Calculated properties

rev-vdW-DF2 gives B/Rh(211) (stepped surface) (1.4 B atoms/nm², most stable site) a maximum displacement of the host atoms of 0.13 Å and a host strain energy E_strain of 0.21 eV.
HSE06 on r2SCAN geometries gives an O atom (of a hydroxyl; neighbours In at 2.19 Å (which has 6 O), In at 2.23 Å (5 O), In at 2.23 Å (5 O); H at 0.986 Å; 0.99 Å from the defect) at interstitial H (charge +1; as a hydroxyl; nearest metals Zn at 2.3 Å, In at 2.6 Å, In at 2.7 Å, In at 2.7 Å and In at 2.8 Å) in amorphous InZnO_x (In/Zn = 2/1) (remark: such values missed their lab check; a learned potential made the glass; the structure isn't a minimum in HSE06) a ¹⁷O quadrupole coupling C_Q (eQV_zz/h) of -5.17 MHz and an electric-field-gradient (EFG) asymmetry η of 0.62.
ωB97X-D3(BJ) predicts that the insertion channel of the gas-phase GeH2 + SiF4 reaction leading to GeH2FSiF3 has a ΔS_rxn at 298 K and 1 bar of -127.0 J/(mol K) and a reaction zero-point energy change ΔE_ZPE of 12.3 kJ mol⁻¹.
LC-ωPBE-D3(BJ)/SMD//B3LYP-D4 gives HCl attack on a Ge(OH)-OGeOH cluster representing GeO with Ge–O bond rupture in aqueous medium (3 further explicit waters, etchant at 1 mol/L, its parts already together, a second alternative to the lowest path found, associative path) (remark: this method missed its lab check; rough, as a constrained structure stands in for a saddle) an overall free-energy barrier ΔG‡ (25 °C, largest climb from the reactants or any earlier minimum) of 36.2 kJ mol⁻¹.
hybrid DFT (HSE06) gives tin substituting for silicon paired with tin substituting for silicon in alpha-quartz SiO2 in P3_221, No. 154 (charge -1, spin 1/2, about C1 symmetry, nucleus: O with 1 Si at 1.59 Å and 1 Sn at 1.95 Å, 3.57 Å from the atom with the most spin) (remark: a lower, rearranged state exists) an integrated p spin density inside the atomic PAW sphere of 0.029 electrons.
r2SCAN + T-matrix and Boltzmann transport predicts that Fe on Ga's site in β-Ga2O3 in C2/m (octahedral Ga site, charge +1, 2 unpaired electrons, no free-carrier scattering, averaged over directions) (remark: this method missed its lab check on dopants that give free carriers; the defect's scattering is probably a little low; leaves out scattering by the defect's spin or reorientation; the change in the bonds probably reaches beyond the atoms calculated) has a critical defect concentration for a 10% drop in κL at room temperature of 2.1e+20 cm⁻³.
HISS predicts that O_i in amorphous InGaZnO4 (at a site where it rests at charge 0 as a peroxide ion, with O bonded to Ga at 2.05 Å, and O bonded to In at 2.15 Å, In at 2.21 Å, In at 2.65 Å, Fermi level at the conduction band minimum, against ½O2) (remark: a learned potential made the glass; not checked against measurements, and a related check on crystals missed; one site in one model; includes a lasting rearrangement of the glass) has a formation energy in charge state -2 of -1.59 eV.
r2SCAN ΔSCF on r2SCAN+rVV10 geometries predicts that a C atom (bonded to 3 H and C; one of 2 alike) of intact adsorbed iPrOH on clean Cu(100) surface (coverage 0.99 per nm²) (remark: not checked against measurements; the hole is probably overscreened in this small cell) has a core-level C 1s binding-energy shift (relative to C bonded to 3 H and C in gaseous iPrOH, a mean over 2 such atoms, after adding the adsorbate-free surface's work function) of -0.40 eV and a final-state (screening) part of the C 1s shift (relative to C bonded to 3 H and C in gaseous iPrOH, a mean over 2 such atoms, after adding the adsorbate-free surface's work function) of -1.74 eV.
r2SCAN+rVV10 predicts that the reaction CdI2* → Cd vacancy + CdI2(g) at a top Cd atom (originally bonded to 7 F) on CdF2(111) (1.50 nm² cell) (remark: not checked against measurements; a state may be metastable) has a ΔE_des of the etch product of 4.55 eV.
HSE06 ΔSCF on r2SCAN+rVV10 geometries gives a C atom (in C8H21N3Ta; bonded to 3 H and C; one of 5 alike) of the adsorbed product of the step N-Ta(NtBu)(NEt2)2* + NH3 → N-Ta(NtBu)(NH2)(NEt2)* + HNEt2 (earlier: Ta(NtBu)(NEt2)3 binds at N-H and loses NEt2 as HNEt2) on β-Si3N4(0001) with 6.0 NH2 and 6.0 NH per nm² (coverage 0.67 per nm²) (remark: not checked against measurements; the product may have lower forms) a core-level C 1s binding-energy shift (relative to C bonded to 3 H and C in gaseous Ta(NtBu)(NEt2)3, C-C 1.53 Å) of -0.67 eV.
HSE06 ΔSCF on r2SCAN+rVV10 geometries gives a C atom (in C8H18N2Ni; bonded to 3 H and C; C-C 1.50 Å) of the adsorbed product of the step Si-H* + Ni(iPr-amd)2 → Si-Ni(iPr-amd)* + HiPr-amd (iPr-amd = N,N'-diisopropylacetamidinato) on Si(100)-(2×1), with one H on each dimer atom (coverage 0.85 per nm²) (remark: its lab check passed, but had no case like this; the product may have lower forms) a BE(C 1s) relative to E_vac of the surface prior to adsorption (single-line experimental calibration) of 290.53 eV.
DFT (r2SCAN) gives zinc blende GaN co-doped with 37.5% Zn and 12.5% W on the cation sites (stress-free, one quasi-random Ga24Zn18W6N48 cell) (remark: not checked against measurements; a structure has almost no gap, so the k-mesh may be too coarse) an energy above the wurtzite phase of -51.0 meV per formula unit.
optB86b-vdW predicts that a bilayer of SnSSe (Se-Sn-S from the bottom) on SnSSe (S-Sn-Se from the bottom) sliding from AbC AcB to AbC BaC stacking (sites lettered from the bottom, anions in capitals) (remark: not checked against measurements; sensitive to the choice of valence shells) has an interlayer E_bind of 20.89 meV/Å^2, a sliding activation barrier Ea of 21.02 meV per unit cell, an energy barrier per unit area for interlayer sliding of 1.725 meV/Å^2 and a τ_max for interlayer sliding of 403 MPa.
HSE06-D3//r2SCAN+rVV10 predicts that trisilylamine adsorbed on a free monolayer of WSe2 (coverage 0.66 per nm², intact) (remark: not checked against measurements) has an energy of adsorption, negative when adsorption is favorable of -0.86 eV.
HSE06 on r2SCAN geometries gives an O atom (bonded to 1 In, 1 Ga and 1 Zn; 2.77 Å from the defect) at an O vacancy with one H 3.9 Å away (charge -1; as H on metal; the missing O was bonded to 1 Ga and 3 Zn; the metals nearest to the vacant site are Ga at 1.6 Å, Zn at 1.6 Å, Ga at 2.0 Å, Ga at 3.2 Å and Ga at 3.3 Å) in amorphous In-Ga-Zn oxide (In:Ga:Zn = 1:3:2) (remark: such values missed their lab check; a learned potential made the glass; it may ionize in a larger cell; metals trap two of the electrons, and in HSE06 such forms are almost never as stable as charge +1) a ¹⁷O quadrupole coupling C_Q (eQV_zz/h) of 4.24 MHz.
rev-vdW-DF2 predicts that RuCl4 on H-precovered Ru(0001) (11.8 H/nm²) (1.02 nm² cell) (remark: this method missed its lab check on clean surfaces) has an Ead (negative = bound) of -4.01 eV.
DFT (r2SCAN) predicts that an O atom (bonded to 2 In and 2 Zn; 3.21 Å from the defect) at an O vacancy holding one H (charge -1; as H on metal; the missing O was bonded to 1 In and 3 Zn; nearest metals Zn at 1.9 Å, Zn at 2.1 Å, Zn at 2.1 Å, In at 2.2 Å and Zn at 3.1 Å) in amorphous InZnO_x (In/Zn = 1/3) (remark: not checked against measurements; a learned potential made the glass; it may ionize in a larger cell; metals trap two of the electrons, and in HSE06 such forms are almost never as stable as charge +1; without the cell's charged background, about 0.2 eV higher per unit of positive charge; with the core hole its sign may differ) has an O 1s binding energy shift in the initial-state approximation, relative to the O mean in the pristine film of -0.13 eV and an initial-state contribution to the O 1s binding energy shift, referenced to the same atom with no defect present of 0.01 eV.
r2SCAN with semicore states gives an O atom (bonded to 1 In, 2 Ga and 1 Zn at 1.84 to 2.62 Å) in non-crystalline In–Ga–Zn oxide with [In]:[Ga]:[Zn] = 3:2:1 (defect-free, quenched sample 3) (remark: such values missed their lab check; a learned potential made the glass; the sign means little, as η is near 1) a ¹⁷O quadrupole coupling C_Q (eQV_zz/h) of 2.76 MHz.
r2SCAN molecular dynamics predicts that one impact of a neutral 25 eV Xe atom on single layer of MoS2 (incident along the normal, aimed at a point 0.1 Å from the highest Mo atom, on a line that passes 1.77 Å from S at the top and 1.80 Å from S at the top, slab at 0 K, depths below the host's highest atom, negative above it) (remark: one trajectory, not a mean) has a kinetic energy of the substrate at t = 111.6 fs of 5.80 eV, a kinetic energy of the substrate at t = 196.6 fs of 4.83 eV, a kinetic energy of the substrate at t = 230.5 fs of 6.19 eV, a kinetic energy of the substrate at t = 255.4 fs of 6.58 eV, a kinetic energy of the substrate at t = 303.7 fs of 5.67 eV and a kinetic energy of the substrate at t = 346.1 fs of 6.74 eV.
DD-PBE0 on HSE06 geometries predicts that manganese substituting for aluminum in wurtzite AlN (charge +1, spin 3/2, about Cs symmetry, nucleus: N with 1 Mn at 1.87 Å and 3 Al at 1.93 to 1.95 Å, 1.87 Å from the atom with the most spin, mean of 2 alike) has an isotropic hyperfine parameter A_iso of ¹⁴N of -3.21 MHz, a dipolar hyperfine coupling T of ¹⁴N (A∥ = A_iso + 2T) of -2.48 MHz, a ¹⁴N nuclear quadrupole coupling constant of 2.20 MHz and a net spin within the atom's Voronoi cell of -0.077 electrons.
PBEsol on HSE06 geometries gives a Si dangling bond (backed by three O) with added OH (charge 0; 4.5 Å into the amorphous SiO2 from the interface; nearest its centre are O at 0.5 Å, H at 1.0 Å and Si at 1.3 Å) in a stack of SiO2 film on the Si(110) substrate (remark: atoms' shifts narrowly missed their lab check; one small model of the interface) a defect-induced O 1s core-level binding-energy shift without final-state effects, for an individual atom 3.7 Å from the defect centre of -0.04 eV, an initial-state ΔBE(Si 2p) due to the defect (single atom, lower ΔBE of 2 site types 3.9 Å from defect center) of -0.08 eV, an initial-state ΔBE(Si 2p) due to the defect (single atom, higher ΔBE of 2 site types 3.9 Å from defect center) of 0.18 eV, a defect-induced O 1s core-level binding-energy shift without final-state effects, for an individual atom 3.9 Å from the defect centre of 0.09 eV, a defect-induced Si 2p core-level binding-energy shift without final-state effects, for an individual atom 4.0 Å from the defect centre of -0.06 eV and a defect-induced O 1s core-level binding-energy shift without final-state effects, for an individual atom 4.0 Å from the defect centre of -0.08 eV.
r2SCAN with a full core hole gives an O atom (neighbours Ga at 1.85 Å (which has 4 O), Ga at 1.85 Å (4 O), Zn at 2.02 Å (4 O)) in amorphous GaZnO_x (Ga/Zn = 2/1) (defect-free, quenched sample 4, 1 eV broadening, energy scale calibrated to ZnO's measured peak) (remark: not checked against measurements; a learned potential made the glass) an O K-edge XAS peak cross-section (1st of 3 peaks) of 1.05 Mb, an O K-edge absorption cross section at the 2nd of 3 peaks of 1.00 Mb and an O K-edge XAS peak height (absolute cross section, 3rd of 3 peaks) of 0.43 Mb.
r2SCAN-D4/SMD//B3LYP-D4 gives the aqueous cleavage of the Ge-O bond of Ge(GeH3)2(OH)-OGeH3 (a cluster model of germanium's native oxide) by water (3 further explicit waters, in pure water, direct path with no adduct) (remark: this method missed its lab check) an overall free-energy barrier ΔG‡ (25 °C, largest climb from the reactants or any earlier minimum) of 80.0 kJ mol⁻¹ and a log10 of the per-bond transition state theory rate in s⁻¹ at 25 °C in pure H2O of -1.2.
RPBE//rev-vdW-DF2 gives the reaction CH3N(CH3)CH2CH2NCH3* → CH3N(CH3)CH2CHNCH3* + H* on Al-terminated Ni2Al3(10-11) (remark: not checked against measurements) a ΔE of reaction with adsorbates at infinite separation of -0.20 eV.
hybrid DFT (HSE06) gives vanadium substituting for lithium in trigonal LiNbO3 (remark: less sure for a partly filled d or f shell; the host's gap is unsure; this method missed its lab check) a charge-state transition level (−1/+1) referenced to the VBM of 4.73 eV, a charge-state transition level (−1/+1) under the CBM of 0.40 eV, a charge-state transition level (−2/−1) referenced to the VBM of 4.79 eV and a charge-state transition level (−2/−1) under the CBM of 0.34 eV.
DD-PBE0 on HSE06 geometries gives indium substituting for tin paired with indium substituting for tin in tetragonal rutile SnO2 (charge -1, spin 1/2, about Cs symmetry, nucleus: Sn with 6 O at 2.03 to 2.07 Å, 4.68 Å from the atom with the most spin) (remark: the isotropic part lacks core polarization) an isotropic component of the tin-119 hyperfine tensor of 16.0 MHz and an A_dip(¹¹⁹Sn) (A∥ = A_iso + 2A_dip) of 0.43 MHz.
PBEsol on HSE06 geometries predicts that antisite carbon on the silicon sublattice paired with chlorine substituting for carbon in 4H-SiC (4H polytype, charge 0, spin 1/2, on the hexagonal site of C and the quasi-cubic site of Si, about Cs symmetry, nucleus: Cl with 3 Si at 2.18 to 2.51 Å, part of the defect, 2.51 Å from the atom with the most spin) has a ³⁵Cl quadrupole coupling constant of 25.1 MHz and a net spin within the atom's Voronoi cell of 0.019 electrons.
r2SCAN+rVV10 gives GaN(10-10) with 6.1 × 10¹⁴ HF cm⁻² adsorbed, terminated by one F on each top Ga and one H on each top N (0.99 nm² cell) (remark: a rebuilt layer, which a real surface needn't reach) a highest occupied state of the slab's upper half relative to the vacuum level of -8.78 eV and a CBM of the slab's upper half vs. vacuum of -5.77 eV.
DFT (PBEsol) predicts that polar orthorhombic (Pca21) HfO2 with Ho on 12.5% of the cation sites and compensating vacancies on 3.12% of the O sites (stress-free, one quasi-random Hf28Ho4O62 cell, uniform polarization reversal with the polar and spacer layers swapping roles) (remark: the same calculation in r2SCAN+rVV10 missed its lab check; real films switch at far lower fields) has an intrinsic coercive field for forward switching, from the steepest slope of the energy path of 8.9 MV/cm and an intrinsic Ec from the steepest slope of the path (backward) of 3.2 MV/cm.
PBEsol at r2SCAN's lattice gives carbon substituting for oxygen paired with zinc substituting for aluminum in sapphire (Al2O3) (charge +1, C1 symmetry) an average distance between the defect C atom and 2 neighboring O atoms of 1.537 Å.
r2SCAN ΔSCF on r2SCAN+rVV10 geometries gives an N atom (in C11H24HfN3; bonded to 2 C and Hf, and to Hf of the surface) of reacted HfCp(NMe2)3 (turned into C11H24HfN3 (with H from the slab, on Hf and O)) on hydroxylated monoclinic HfO2(001), with 7.6 bridging OH per nm² (coverage 0.95 per nm²) (remark: its lab check passed, but had no case like this; other products may be lower) a BE(N 1s) relative to E_vac of the surface prior to adsorption (single-line experimental calibration) of 403.35 eV.
DFT (r2SCAN) predicts that interstitial oxygen near the interface between amorphous Al2O3 and the underlying amorphous InGaZnO4 (5.0 Å into the amorphous Al2O3 from interface 2, bonded to 1 O at charge +2, bonded to 3 Al at charge -2) (remark: one site in one model; not converged with the cell's size; its depth differs with its charge; the same calculation in HSE06 missed its lab check) has an effective correlation energy U_eff at charge state 0 of 1.35 eV and an effective correlation energy U_eff at charge state -1 of -0.15 eV.